Relaxed structures from a DFT study of an O vacancy near the interface of orthorhombic HfO2(100) on amorphous SiO2

They can include metastable forms and reference structures, such as a clean host or a free molecule. Learned potentials proposed many of the starting structures, and made any amorphous part.

A periodic cell (Hf50O173Si37, charge -1, net moment 1 μB), relaxed in r2SCAN:
260
Lattice="11.2608 0 0 0.0512 11.2991 0 0 0 25.829" pbc="T T T"
O 9.654 7.99 0.011
O 11.175 10.223 0.034
O 6.707 1.086 0.136
O 2.88 6.019 0.17
O 4.937 7.645 0.229
O 9.278 1.914 0.293
O 0.352 6.777 0.324
O 7.241 8.855 0.263
O 4.872 4.161 0.41
O 2.457 10.926 0.391
Hf 2.4 1.851 0.954
Hf 9.08 4.13 0.95
Hf 1.098 4.974 0.981
Hf 3.552 9.312 1.125
Hf 11.269 8.582 1.201
Hf 4.623 5.879 1.308
Hf 6.81 10.698 1.26
Hf 10.429 0.619 1.436
Hf 5.877 2.808 1.354
Hf 8.203 7.399 1.41
O 8.761 10.714 1.736
O 4.227 1.611 1.775
O 10.868 3.692 1.836
O 6.555 6.212 1.9
O 1.87 8.419 1.9
O 0.956 1.094 2.441
O 7.674 3.33 2.41
O 2.012 3.401 2.426
O 5.323 10.053 2.401
O 9.898 7.909 2.549
O 8.871 5.595 2.56
O 6.468 1.024 2.71
O 3.201 5.573 2.657
O 4.174 7.868 2.67
O 11 10.198 2.673
O 0.724 6.111 2.944
O 5.29 4.023 3.025
O 7.486 8.643 2.989
O 3.029 10.672 3.009
O 9.771 1.626 3.106
Hf 4.607 0.528 3.607
Hf 0.257 2.847 3.616
Hf 7.059 5.104 3.643
Hf 2.444 7.294 3.655
Hf 9.242 9.667 3.718
Hf 7.923 1.82 4.016
Hf 3.406 4.068 4.022
Hf 10.274 6.287 4.02
Hf 5.642 8.567 3.991
Hf 1.272 10.84 3.977
O 3.457 1.956 4.432
O 10.286 4.221 4.508
O 1.263 8.755 4.499
O 8.074 11.079 4.516
O 5.861 6.488 4.561
O 0.506 1.284 5.004
O 7.283 3.565 5.04
O 9.549 8.082 5.026
O 5.044 10.332 5.006
O 2.736 5.809 5.123
O 1.652 3.539 5.21
O 8.438 5.827 5.19
O 10.676 10.344 5.243
O 6.145 1.329 5.284
O 3.965 8.037 5.259
O 4.585 4.21 5.722
O 0.177 6.504 5.723
O 6.962 8.854 5.656
O 2.454 11.037 5.713
O 9.129 2.03 5.751
Hf 2.304 1.793 6.262
Hf 9.043 4.094 6.282
Hf 4.69 6.264 6.341
Hf 0.063 8.596 6.25
Hf 6.817 10.899 6.267
Hf 10.32 0.636 6.592
Hf 8.031 7.422 6.59
Hf 3.631 9.614 6.592
Hf 5.85 2.937 6.671
Hf 1.378 5.115 6.655
O 1.898 8.502 7.121
O 8.644 10.796 7.149
O 4.105 1.72 7.166
O 10.873 3.97 7.162
O 0.833 1.127 7.569
O 9.861 7.92 7.622
O 5.391 10.179 7.608
O 3.169 5.609 7.708
O 7.676 3.362 7.751
O 8.664 5.689 7.791
O 11.007 10.165 7.789
O 6.503 1.132 7.933
O 1.969 3.364 7.908
O 4.224 7.935 7.859
O 0.754 6.221 8.342
O 7.523 8.558 8.33
O 9.75 1.694 8.432
O 3.066 10.761 8.361
O 5.218 3.82 8.49
Hf 6.859 5.165 8.809
Hf 9.206 9.713 8.842
Hf 4.719 0.636 8.914
Hf 0.164 2.864 8.917
Hf 2.483 7.382 8.86
Hf 10.132 6.394 9.147
Hf 1.223 10.781 9.121
Hf 5.685 8.628 9.221
Hf 7.891 1.913 9.331
Hf 3.385 4.005 9.343
O 5.618 6.518 9.625
O 1.206 8.725 9.643
O 10.248 4.32 9.793
O 8.233 11.195 9.946
O 3.489 1.92 9.97
O 0.629 1.21 10.083
O 9.552 8.144 10.207
O 5.147 10.405 10.186
O 2.691 5.807 10.253
O 10.668 10.34 10.328
O 7.247 3.694 10.407
O 8.372 5.955 10.362
O 3.86 8.151 10.527
O 6.138 1.432 10.58
O 1.572 3.523 10.601
O 6.94 8.879 10.944
O 11.237 6.536 10.989
O 9.101 2.191 11.133
O 4.591 4.267 11.064
O 2.249 10.796 11.105
Hf 4.426 6.362 11.418
Hf 0.116 8.631 11.403
Hf 2.154 1.538 11.486
Hf 8.982 4.264 11.451
Hf 9.926 0.398 11.643
Hf 6.696 10.895 11.61
Hf 1.208 5.255 11.822
Hf 8.201 7.524 11.801
Hf 5.885 3.028 12.066
O 6.35 6.324 12.118
O 1.796 8.19 12.287
Hf 3.333 9.445 12.261
O 10.797 3.976 12.482
O 0.262 1.466 12.591
O 8.424 11.005 12.555
O 2.99 5.779 12.812
O 3.458 1.004 12.935
O 9.864 8.146 12.86
O 10.963 10.283 12.901
O 8.751 5.777 12.953
O 5.152 10.338 13.029
O 6.083 1.243 13.083
O 1.886 3.259 13.229
O 7.449 3.766 13.205
O 4.594 7.697 13.15
Si 0.268 2.864 13.377
Si 6.08 7.185 13.538
O 7.273 8.223 13.528
O 4.54 3.399 13.579
Si 4.78 0.497 13.731
O 0.778 5.827 13.758
Si 10.309 9.252 13.982
Si 7.795 5.119 14.11
O 2.72 9.833 14.148
Si 2.26 6.093 14.297
Si 3.151 3.484 14.35
O 6.456 5.963 14.586
O 0.311 8.705 14.818
O 11.003 2.693 14.851
Si 1.891 8.897 15.147
O 9.182 9.604 15.096
O 2.864 4.854 15.155
O 2.534 7.405 15.175
O 4.759 0.662 15.366
O 2.834 2.322 15.447
O 8.688 4.969 15.451
O 0.397 0.297 15.95
Si 11.04 1.766 16.169
Si 4.088 1.812 16.324
O 9.492 7.351 16.415
O 5.024 3.149 16.496
O 9.488 1.556 16.58
Si 9.197 8.943 16.587
Si 9.39 5.763 16.683
O 1.823 9.506 16.674
O 10.788 5.013 17.027
Si 0.593 10.455 17.117
O 0.559 2.625 17.298
O 7.471 3.091 17.252
O 7.772 9.151 17.393
O 10.436 9.668 17.369
Si 6.011 3.592 17.695
O 3.678 1.382 17.844
Si 8.656 2.175 17.813
Si 11.049 3.808 18.092
O 6.068 5.167 18.103
O 8.61 5.568 18.072
O 0.932 11.28 18.475
O 7.994 0.97 18.649
O 9.691 3.098 18.667
Si 7.062 8.911 18.859
O 5.551 2.766 19.006
Si 7.313 5.807 18.964
O 5.449 9.061 19.154
Si 4.252 1.856 19.305
O 0.665 4.32 19.323
O 7.291 7.377 19.263
O 1.267 6.897 19.669
Si 8.414 0.097 19.937
O 7.785 9.937 19.881
Si 0.334 10.939 19.937
O 10.046 11.282 19.989
O 4.731 0.556 20.113
O 0.523 9.358 20.077
O 3.288 2.666 20.351
O 7.454 5.062 20.384
Si 1.159 5.431 20.353
O 3.071 8.735 20.384
Si 1.539 8.229 20.558
Si 4.68 8.789 20.581
O 2.633 5.102 20.894
O 0.982 0.47 21.116
O 7.974 0.897 21.245
O 5.077 4.359 21.175
O 5.181 7.437 21.322
Si 3.566 3.905 21.401
O 0.186 5.513 21.649
Si 4.691 0.193 21.696
Si 6.577 4.627 21.667
O 5.066 9.921 21.68
O 1.082 7.927 22.086
O 7.226 3.274 22.239
O 3.259 0.455 22.329
Si 7.239 1.68 22.414
Si 1.689 0.681 22.539
O 5.744 1.083 22.537
O 6.494 5.779 22.804
Si 0.459 6.609 22.821
Si 5.454 7.026 22.873
O 3.377 3.675 22.999
O 1.391 2.158 23.13
O 4.077 6.686 23.627
O 1.246 10.895 23.646
O 10.357 6.767 23.664
O 6.16 8.226 23.728
O 8.097 1.417 23.763
O 1.619 6.198 23.848
Si 2.514 2.862 24.118
Si 2.821 6.959 24.656
O 3.314 1.743 24.939
O 2.65 8.487 25.146
Si 5.861 8.684 25.235
Si 1.157 11.069 25.237
Si 7.908 1.931 25.26
Si 10.149 6.444 25.258
O 1.88 3.589 25.478
O 10.641 4.797 25.508
O 7.418 3.432 25.605
O 5.191 10.11 25.617
O 0.591 1.239 25.746
O 8.595 5.901 25.796

A periodic cell (Hf50O173Si37, charge +2), relaxed in r2SCAN:
260
Lattice="11.2608 0 0 0.0512 11.2991 0 0 0 25.829" pbc="T T T"
O 9.618 8.003 0.014
O 11.139 10.246 0.026
O 6.676 1.1 0.14
O 2.833 6.026 0.191
O 4.896 7.661 0.219
O 9.241 1.917 0.309
O 7.203 8.85 0.289
O 4.843 4.164 0.424
O 0.286 6.756 0.352
O 2.427 10.928 0.383
Hf 2.395 1.845 0.91
Hf 9.044 4.127 0.935
Hf 1.048 4.939 0.896
Hf 3.524 9.295 1.073
Hf 11.25 8.592 1.17
Hf 6.78 10.706 1.236
Hf 5.862 2.808 1.345
Hf 4.59 5.895 1.281
Hf 10.42 0.622 1.41
Hf 8.19 7.412 1.419
O 4.203 1.618 1.797
O 10.824 3.706 1.847
O 8.739 10.704 1.754
O 6.505 6.253 1.946
O 1.842 8.414 1.914
O 0.929 1.111 2.45
O 7.657 3.344 2.428
O 1.98 3.407 2.397
O 5.329 10.058 2.415
O 8.834 5.611 2.589
O 9.901 7.924 2.56
O 6.457 1.031 2.72
O 3.237 5.594 2.703
O 4.166 7.886 2.655
O 11.007 10.21 2.66
O 5.282 4.001 3.037
O 0.726 6.095 2.981
O 7.494 8.62 3.048
O 3.014 10.668 3.011
O 9.748 1.613 3.126
Hf 4.581 0.511 3.579
Hf 0.228 2.847 3.597
Hf 7.012 5.12 3.626
Hf 2.426 7.319 3.614
Hf 9.235 9.71 3.671
Hf 7.905 1.828 3.996
Hf 3.359 4.018 3.955
Hf 10.278 6.279 3.989
Hf 5.629 8.551 3.981
Hf 1.266 10.869 3.966
O 3.414 1.909 4.466
O 10.25 4.223 4.534
O 1.264 8.778 4.514
O 8.045 11.081 4.533
O 5.85 6.473 4.677
O 0.498 1.3 5.026
O 9.555 8.123 5.043
O 5.057 10.32 5.015
O 7.248 3.593 5.063
O 1.62 3.536 5.219
O 2.696 5.808 5.162
O 8.412 5.849 5.239
O 3.906 8.041 5.221
O 10.673 10.357 5.228
O 6.103 1.351 5.308
O 4.508 4.13 5.625
O 0.138 6.529 5.739
O 6.91 8.797 5.718
O 2.476 11.06 5.738
O 9.081 2.043 5.776
Hf 0.114 8.633 6.239
Hf 2.288 1.816 6.28
Hf 9.013 4.09 6.279
Hf 4.455 6.181 6.257
Hf 6.808 10.892 6.265
Hf 8.23 7.509 6.506
Hf 10.305 0.625 6.564
Hf 5.862 2.958 6.599
Hf 3.651 9.612 6.572
Hf 1.284 5.107 6.657
O 1.939 8.514 7.137
O 8.625 10.758 7.139
O 10.789 4.018 7.2
O 4.103 2.089 7.383
O 5.812 5.109 7.418
O 0.798 1.126 7.565
O 9.912 7.941 7.623
O 5.373 10.216 7.641
O 3.089 5.527 7.745
O 7.6 3.393 7.816
O 8.564 5.789 7.818
O 4.31 7.861 7.795
O 10.996 10.178 7.787
O 6.458 1.175 7.916
O 1.832 3.355 7.922
O 7.503 8.486 8.287
O 3.064 10.855 8.336
O 9.715 1.673 8.412
O 0.75 6.245 8.358
Hf 0.072 2.835 8.934
Hf 2.5 7.397 8.851
Hf 9.188 9.706 8.857
Hf 4.709 0.651 8.954
Hf 7.004 5.197 9.045
Hf 1.212 10.799 9.114
Hf 10.16 6.407 9.177
Hf 7.896 1.88 9.333
Hf 5.699 8.69 9.257
Hf 3.15 3.982 9.399
O 1.216 8.738 9.624
O 5.775 6.643 9.654
O 10.221 4.328 9.803
O 8.17 11.175 9.902
O 3.489 1.954 10.042
O 0.632 1.225 10.099
O 9.561 8.148 10.202
O 5.109 10.437 10.247
O 2.673 5.821 10.271
O 10.653 10.358 10.328
O 7.301 3.683 10.413
O 8.431 5.954 10.446
O 3.875 8.145 10.446
O 6.137 1.458 10.56
O 1.565 3.564 10.607
O 4.771 4.301 10.671
O 6.967 8.908 10.944
O 11.235 6.548 11.003
O 9.133 2.176 11.132
O 2.231 10.78 11.109
Hf 4.459 6.383 11.345
Hf 0.144 8.649 11.409
Hf 2.161 1.48 11.544
Hf 9.029 4.247 11.536
Hf 6.71 10.907 11.631
Hf 9.977 0.396 11.692
Hf 1.22 5.315 11.887
Hf 8.221 7.541 11.855
Hf 5.903 3.034 12.043
O 6.348 6.271 12.125
O 1.842 8.163 12.238
Hf 3.365 9.448 12.293
O 10.834 3.99 12.515
O 8.445 11.008 12.544
O 0.288 1.476 12.621
O 3.064 5.771 12.788
O 9.894 8.149 12.859
O 10.999 10.267 12.915
O 3.477 0.947 12.95
O 8.753 5.776 12.997
O 6.082 1.269 13.061
O 4.613 7.719 13.066
O 5.21 10.329 13.059
O 1.901 3.276 13.228
O 7.461 3.761 13.189
Si 0.296 2.869 13.426
O 4.496 3.451 13.391
Si 6.067 7.153 13.533
O 7.26 8.197 13.53
Si 4.817 0.482 13.758
O 0.864 5.857 13.794
Si 10.356 9.228 14.014
Si 7.786 5.108 14.149
O 2.734 9.829 14.132
Si 3.185 3.491 14.323
Si 2.368 6.108 14.304
O 6.423 5.939 14.586
O 0.373 8.647 14.793
O 11.012 2.679 14.878
O 2.969 4.859 15.139
O 9.221 9.574 15.105
O 2.649 7.425 15.159
Si 1.935 8.887 15.165
O 4.808 0.666 15.374
O 2.898 2.312 15.387
O 8.665 4.951 15.48
O 0.408 0.274 15.955
Si 11.039 1.736 16.201
Si 4.123 1.822 16.329
O 9.501 7.323 16.399
O 5.048 3.166 16.464
O 9.485 1.525 16.586
Si 9.215 8.914 16.611
Si 9.397 5.743 16.713
O 1.859 9.5 16.671
O 10.79 4.973 17.017
Si 0.618 10.435 17.131
O 7.479 3.088 17.234
O 0.569 2.597 17.314
O 7.794 9.133 17.406
O 10.476 9.623 17.365
Si 6.027 3.603 17.689
O 3.676 1.395 17.826
Si 8.645 2.159 17.814
Si 11.047 3.782 18.105
O 6.093 5.174 18.1
O 8.634 5.565 18.108
O 0.965 11.245 18.486
O 7.954 0.967 18.642
O 9.686 3.072 18.667
Si 7.062 8.905 18.872
O 5.542 2.773 18.984
Si 7.325 5.808 18.988
O 5.443 9.043 19.143
Si 4.247 1.863 19.297
O 0.655 4.304 19.332
O 7.302 7.376 19.286
O 1.224 6.891 19.674
Si 8.401 0.101 19.928
O 7.768 9.943 19.89
Si 0.317 10.928 19.936
O 10.036 11.293 19.927
O 4.723 0.561 20.102
O 0.486 9.35 20.122
O 3.274 2.672 20.332
O 7.454 5.059 20.407
Si 1.132 5.425 20.358
O 3.046 8.725 20.359
Si 1.519 8.219 20.561
Si 4.655 8.776 20.56
O 2.607 5.11 20.909
O 0.956 0.476 21.108
O 5.065 4.366 21.148
O 7.996 0.911 21.242
O 5.143 7.423 21.318
Si 3.556 3.913 21.375
Si 4.682 0.181 21.679
Si 6.556 4.622 21.672
O 0.156 5.498 21.657
O 5.035 9.906 21.664
O 1.101 7.9 22.104
O 3.253 0.46 22.325
O 7.189 3.268 22.264
Si 7.228 1.672 22.401
Si 1.681 0.674 22.515
O 5.746 1.048 22.531
O 6.446 5.765 22.822
Si 0.43 6.598 22.817
Si 5.418 7.019 22.862
O 3.386 3.673 22.982
O 1.387 2.144 23.132
O 4.036 6.706 23.641
O 1.236 10.89 23.633
O 10.326 6.779 23.666
O 6.138 8.216 23.725
O 8.082 1.41 23.764
O 1.559 6.173 23.889
Si 2.522 2.856 24.078
Si 2.773 6.95 24.649
O 3.324 1.756 24.94
Si 7.882 1.933 25.245
Si 10.102 6.449 25.245
O 2.581 8.476 25.171
Si 5.841 8.684 25.218
Si 1.131 11.074 25.212
O 1.863 3.58 25.445
O 10.588 4.781 25.48
O 7.389 3.434 25.616
O 5.171 10.111 25.616
O 0.574 1.245 25.745
O 8.56 5.912 25.823

A periodic cell (Hf50O173Si37, charge -2), relaxed in r2SCAN:
260
Lattice="11.2608 0 0 0.0512 11.2991 0 0 0 25.829" pbc="T T T"
O 9.662 7.991 0.011
O 11.186 10.213 0.031
O 6.71 1.086 0.13
O 2.889 6.016 0.162
O 4.947 7.637 0.222
O 9.284 1.915 0.286
O 0.368 6.785 0.311
O 7.249 8.858 0.253
O 4.884 4.172 0.398
O 2.465 10.926 0.388
Hf 2.395 1.853 0.96
Hf 9.083 4.136 0.952
Hf 1.107 4.99 1.008
Hf 3.561 9.32 1.142
Hf 11.28 8.578 1.211
Hf 4.626 5.881 1.319
Hf 6.814 10.699 1.263
Hf 10.43 0.617 1.436
Hf 5.876 2.816 1.354
Hf 8.205 7.403 1.41
O 8.765 10.721 1.723
O 4.227 1.62 1.767
O 10.87 3.694 1.832
O 6.558 6.221 1.907
O 1.884 8.419 1.899
O 0.959 1.091 2.434
O 7.671 3.335 2.402
O 2.006 3.398 2.423
O 5.322 10.051 2.397
O 9.897 7.911 2.543
O 3.176 5.575 2.641
O 8.875 5.597 2.551
O 6.467 1.026 2.7
O 4.19 7.854 2.665
O 10.999 10.198 2.671
O 0.715 6.115 2.932
O 5.283 4.048 3.012
O 7.486 8.653 2.975
O 3.033 10.668 2.999
O 9.772 1.629 3.095
Hf 4.614 0.533 3.611
Hf 0.248 2.85 3.622
Hf 7.069 5.112 3.65
Hf 2.466 7.298 3.679
Hf 9.244 9.664 3.726
Hf 7.923 1.82 4.016
Hf 3.392 4.073 4.021
Hf 10.273 6.295 4.029
Hf 5.643 8.567 4.004
Hf 1.274 10.839 3.978
O 3.444 1.953 4.413
O 10.278 4.224 4.502
O 1.262 8.756 4.492
O 8.078 11.084 4.509
O 5.872 6.486 4.587
O 0.506 1.283 4.993
O 7.29 3.564 5.022
O 9.572 8.089 5.012
O 5.052 10.336 4.995
O 2.72 5.806 5.117
O 1.641 3.536 5.205
O 8.438 5.847 5.177
O 3.963 8.045 5.239
O 10.681 10.351 5.24
O 6.146 1.336 5.27
O 6.986 8.866 5.639
O 9.132 2.035 5.742
O 4.538 4.175 5.718
O 0.176 6.5 5.724
O 2.455 11.034 5.705
Hf 0.052 8.594 6.247
Hf 2.31 1.791 6.258
Hf 9.023 4.108 6.282
Hf 6.817 10.913 6.27
Hf 4.768 6.205 6.393
Hf 10.32 0.647 6.587
Hf 7.986 7.431 6.636
Hf 3.622 9.595 6.583
Hf 5.848 2.969 6.679
Hf 1.383 5.111 6.655
O 1.882 8.492 7.118
O 8.656 10.814 7.139
O 4.1 1.702 7.154
O 10.867 3.961 7.154
O 0.836 1.126 7.56
O 9.854 7.923 7.627
O 5.383 10.164 7.574
O 3.175 5.591 7.719
O 7.702 3.337 7.77
O 8.671 5.682 7.778
O 11.02 10.167 7.781
O 6.507 1.117 7.928
O 1.966 3.358 7.906
O 4.183 7.935 7.868
O 0.748 6.212 8.341
O 7.551 8.64 8.333
O 9.754 1.68 8.439
O 3.063 10.754 8.354
O 5.201 3.753 8.524
Hf 6.818 5.166 8.714
Hf 9.228 9.738 8.835
Hf 4.718 0.624 8.898
Hf 0.155 2.863 8.909
Hf 2.471 7.37 8.863
Hf 10.122 6.399 9.146
Hf 1.23 10.782 9.116
Hf 5.7 8.563 9.172
Hf 7.88 1.921 9.334
Hf 3.377 3.993 9.349
O 5.562 6.47 9.629
O 1.206 8.726 9.649
O 10.246 4.321 9.792
O 3.479 1.898 9.968
O 8.248 11.2 9.962
O 0.64 1.21 10.073
O 5.173 10.378 10.139
O 9.553 8.161 10.21
O 2.676 5.8 10.263
O 10.681 10.351 10.332
O 7.233 3.7 10.422
O 8.385 5.97 10.364
O 3.849 8.141 10.549
O 6.13 1.422 10.571
O 1.563 3.518 10.606
O 6.926 8.85 10.942
O 11.235 6.542 10.986
O 9.096 2.195 11.133
O 4.559 4.246 11.089
O 2.257 10.789 11.11
Hf 8.966 4.273 11.437
Hf 4.418 6.348 11.424
Hf 0.108 8.636 11.399
Hf 2.149 1.534 11.48
Hf 9.898 0.395 11.637
Hf 6.682 10.871 11.582
Hf 1.196 5.253 11.818
Hf 8.2 7.523 11.796
Hf 5.884 3.026 12.053
O 6.345 6.316 12.121
O 1.775 8.189 12.31
Hf 3.325 9.422 12.253
O 10.785 3.977 12.479
O 0.247 1.463 12.585
O 8.405 10.985 12.554
O 2.971 5.775 12.819
O 3.447 1.018 12.944
O 9.863 8.142 12.867
O 10.951 10.289 12.903
O 8.745 5.774 12.957
O 5.133 10.338 13.01
O 6.078 1.238 13.072
O 1.877 3.256 13.23
O 7.443 3.757 13.216
O 4.587 7.683 13.168
Si 0.258 2.861 13.365
Si 6.078 7.176 13.539
O 7.269 8.215 13.537
O 4.544 3.398 13.598
Si 4.774 0.498 13.717
O 0.758 5.823 13.763
Si 10.302 9.256 13.978
Si 7.789 5.111 14.106
O 2.724 9.824 14.157
Si 3.146 3.482 14.345
Si 2.24 6.087 14.299
O 6.454 5.956 14.592
O 10.999 2.692 14.845
O 0.299 8.719 14.831
Si 1.884 8.895 15.146
O 9.175 9.608 15.097
O 2.847 4.847 15.159
O 2.511 7.396 15.187
O 4.76 0.66 15.358
O 2.829 2.323 15.452
O 8.685 4.966 15.453
O 0.396 0.298 15.949
Si 11.042 1.768 16.16
Si 4.089 1.809 16.314
O 9.487 7.353 16.419
O 5.027 3.145 16.497
O 9.491 1.557 16.58
Si 9.194 8.945 16.583
Si 9.387 5.764 16.677
O 1.818 9.504 16.68
O 10.787 5.018 17.028
Si 0.588 10.455 17.113
O 0.558 2.628 17.293
O 7.474 3.089 17.257
O 7.769 9.154 17.393
O 10.428 9.672 17.373
Si 6.012 3.59 17.692
O 3.685 1.38 17.84
Si 8.661 2.174 17.812
Si 11.05 3.81 18.087
O 6.068 5.166 18.101
O 8.61 5.567 18.071
O 0.923 11.287 18.472
O 8.003 0.966 18.648
O 9.694 3.098 18.668
Si 7.062 8.912 18.857
O 5.554 2.768 19.007
Si 7.312 5.806 18.96
O 5.449 9.065 19.154
Si 4.253 1.857 19.301
O 0.665 4.321 19.32
O 7.288 7.377 19.259
O 1.268 6.897 19.664
Si 8.415 0.096 19.94
O 7.787 9.935 19.882
Si 0.336 10.942 19.936
O 10.047 11.278 20.005
O 4.734 0.559 20.112
O 0.53 9.36 20.068
O 3.29 2.668 20.346
O 7.452 5.062 20.381
Si 1.161 5.431 20.351
O 3.074 8.729 20.381
Si 1.54 8.228 20.554
Si 4.682 8.79 20.582
O 2.636 5.103 20.886
O 0.988 0.47 21.114
O 7.968 0.898 21.243
O 5.076 4.359 21.178
O 5.19 7.44 21.319
Si 3.564 3.904 21.402
O 0.189 5.515 21.646
Si 4.69 0.198 21.696
Si 6.576 4.628 21.666
O 5.062 9.925 21.679
O 1.076 7.931 22.078
O 7.227 3.275 22.235
O 3.259 0.465 22.325
Si 7.24 1.681 22.418
Si 1.688 0.686 22.544
O 5.744 1.085 22.537
O 6.501 5.783 22.799
Si 0.464 6.611 22.823
Si 5.459 7.03 22.874
O 3.369 3.675 22.997
O 1.385 2.164 23.127
O 4.081 6.686 23.618
O 1.25 10.895 23.644
O 10.361 6.767 23.662
O 6.162 8.232 23.723
O 8.101 1.418 23.76
O 1.632 6.203 23.835
Si 2.507 2.867 24.125
Si 2.829 6.962 24.657
O 3.308 1.741 24.931
O 2.662 8.491 25.137
Si 5.864 8.684 25.237
Si 1.165 11.064 25.24
Si 7.912 1.932 25.262
Si 10.156 6.447 25.262
O 1.879 3.593 25.484
O 10.648 4.806 25.514
O 7.423 3.434 25.596
O 5.194 10.109 25.614
O 0.593 1.234 25.739
O 8.597 5.905 25.788
